Task: estimate the r²SCAN+rVV10 result for F8Sn2Zr (C2/m).
Answer: electrons per atom (filled shells, F 2p) 5.6 and band centre from the valence band top (filled shells, F 2p) -4.30 eV